Simulation summary

| Formula | Symmetry | Theory | Remark | Mean electron mass [m_e] |
|---|---|---|---|---|
| indium gallium aluminum antimonide (InGa4AlSb6) | P3m1 | HSE | - | 0.04 |
| Al4InNPAs3 | Cm | BLYP | - | 0.14 |
| cadmium mercury zinc sulfide (CdHgZn2S4) | P3m1 | TASK | - | 0.22 |
| RbGeP | R3m | OFR2 | - | 0.35 |
| lithium scandium bismuth telluride (Li2ScBiTe4) | P2/m | optB88-vdW | doubtful | 0.66 |
| zirconium palladium oxide (ZrPd2O6) | P-31m | WC | doubtful | 0.83 |
| InGaScAsS3 | Cm | GGA-PBEsol | doubtful | 0.21 |
| K2AcLaTe4 | P2/m | GGA-PBEsol | doubtful | 0.52 |
| rubidium lutetium scandium sulfide (Rb2LuScS4) | P2/m | mBEEF | doubtful | 0.77 |
| InGa2TeSe2 | P3m1 | HSE06+D3(BJ) | - | 0.13 |
| AgPO3 (silver metaphosphate) | C2/m | HSE | - | 0.46 |
| magnesium cadmium zinc sulfide (Mg2Cd2ZnS5) | Cm | GGA-PBEsol | - | 0.19 |
| Pb3ZnSe4 | I-42m | MS-B86bl | - | 0.56 |
| ZnTa2O6 (zinc tantalate) | C2 | HSE | doubtful | 1.25 |
| LiZnPO4 (lithium zinc phosphate) | I-4 | EV93 | - | 0.57 |
| Cd5ZnS4Se2 | Cm | DFT-LDA | - | 0.08 |
| HfSn2SSe5 | P3m1 | r2SCAN+D3(BJ) | - | 0.41 |
| LiMg2AlSe4 | I-4 | HSE | - | 0.22 |
| Na2ZnSiTe4 | I-4 | r2SCAN+rVV10 | - | 1.13 |
| yttrium lutetium niobium oxide (YLuNb2O8) | I-4 | GGA-PBEsol | doubtful | 2.16 |
| strontium vanadium palladium oxide (SrV2PdO8) | P-3 | TASK | doubtful | 3.16 |
| cadmium zinc telluride (CdZn4Te5) | P3m1 | AM05 | - | 0.08 |
| AgAuTlBiCl6 | R3 | GGA-PBEsol | - | 0.77 |
| copper zinc chloride (Cu2ZnCl4) | I-42m | GGA-PBEsol | - | 0.32 |